compound & case & theory & remark & nuclear quadrupole coupling constant C_Q of ⁷¹Ga [MHz] \\
\hline
amorphous InGaZnO$_{4}$ with a low mass density of 4.75 g cm⁻³ & Ga atom (bonded to 4 O; 3.55 Å from the defect) at an O vacancy holding one H (charge -1; as H on metal; the missing O was bonded to 2 In and 1 Ga; nearest metals Ga at 1.7 Å, In at 2.6 Å, Ga at 3.2 Å, Zn at 3.3 Å and In at 3.5 Å) & HSE06 on r²SCAN geometries & such values missed their lab check; a learned potential made the glass; it may ionize in a larger cell; metals trap two of the electrons, and in HSE06 such forms are almost never as stable as charge +1 & -18.1 \\